Computed values

r²SCAN+rVV10 predicts that the band of the bend of CH bonded to two C and Hf (the 6th highest in wavenumber of 6 such; 3 modes per cell) at the reacting site after the step Si-H* + HfCp(NMe2)3 → Si-Hf(C5H5)(NMe2)2* + HNMe2 on Si(100)-(2×1), with one H on each dimer atom (1.2 nm² cell) (remark: the product may have lower forms) has a harmonic wavenumber (intensity-weighted mean) of 812 cm-1 and a harmonic wavenumber with D in place of H of 629 cm-1.

RPBE at r²SCAN's lattice predicts that the P–B complex (PSi–BSi) in alpha-quartz silica (charge 0, C1 symmetry, local vibrational mode: the 2nd highest of 6) (remark: its lab check passed, but had no case like this) has a harmonic wavenumber of 1276 cm-1.

PBEsol at r²SCAN's lattice gives Cl on C's site next to interstitial H in 4H-SiC in P63mc (4H polytype, charge -1, C1 but nearly Cs symmetry, local vibrational mode: the highest of 3, mainly a stretch of Si-H) a harmonic wavenumber of 2067 cm-1.

r²SCAN+rVV10 gives the band of the torsion of OH bonded to Hf (mixed with the Hf-O stretch of OH bonded to Hf; one mode per cell) at the reacting site before the step O-H* + SiMe3Cl → O-SiMe3* + HCl on hydroxylated m-HfO2(-111) surface (OH coverage: 2.3 nm⁻² terminal, 2.3 nm⁻² bridging) (1.3 nm² cell) (remark: such values missed their lab check in r2SCAN+rVV10) a harmonic wavenumber of 533 cm-1.

r²SCAN+rVV10 predicts that the band of the umbrella of CH3 bonded to N (mixed with the antisymmetric deformation of CH3 bonded to N; the lower in wavenumber of 2 such; one mode per cell) at the reacting site after the step SiMe3(NMe2) → SiMe3* + NMe2* on bare AlN(10-10) (0.9 nm² cell) (remark: the product may have lower forms) has a harmonic wavenumber of 1402 cm-1 and a harmonic wavenumber with D in place of H of 1021 cm-1.

PBEsol gives the band of the antisymmetric C-H stretch of CH3 bonded to O (5 modes per cell) at the reacting site after the step O-H* + Hf(OMe)4 → O-Hf(OMe)3* + MeOH on hydroxylated α-Al2O3(0001), with 15.3 bridging OH per nm² (1.4 nm² cell) (remark: such values missed their lab check in r2SCAN+rVV10; the product may have lower forms) a harmonic wavenumber (intensity-weighted mean) of 2949 cm-1.

PBEsol at r²SCAN's lattice gives the P–C complex (PSi–CSi) in beta-silicon nitride (charge -3, C1 symmetry, local vibrational mode: the 3rd highest of 5 found about its light atoms, in a phonon gap) (remark: its lab check passed, but had no case like this; the defect has a further local mode, which wasn't calculated; further local modes may be missing) a harmonic wavenumber of 797 cm-1.

RPBE at r²SCAN's lattice gives the H–Nb complex (H_i–Nb_Zr) in baddeleyite (zirconium dioxide) (charge 0, C1 symmetry, local vibrational mode: the highest of 3, mainly a stretch of Nb-H) a harmonic wavenumber of 1824 cm-1.

r²SCAN predicts that the Sb–N complex (SbGe–NGe) in diamond-cubic germanium in Fd-3m, No. 227 (at the measured lattice, charge 0, C3v symmetry, local vibrational mode: the only one, 2-fold degenerate) has a harmonic wavenumber of 565 cm-1, a harmonic wavenumber (64-site cell, one k-point) of 583 cm-1 and a harmonic wavenumber (¹⁵N in place of ¹⁴N at the defect's N) of 547 cm-1.

ωB97X-D3(BJ) predicts that gaseous SeO(OH)⁻ (singlet, anion of: hydroxooxoselenium) has a harmonic wavenumber (mode 1 of 6 in ascending order) of 235 cm-1, a harmonic wavenumber (mode 2 of 6 in ascending order) of 353 cm-1, a harmonic wavenumber (mode 3 of 6 in ascending order) of 548 cm-1, a harmonic wavenumber (mode 4 of 6 in ascending order) of 841 cm-1, a harmonic wavenumber (mode 5 of 6 in ascending order) of 1016 cm-1 and a harmonic wavenumber (mode 6 of 6 in ascending order) of 3861 cm-1.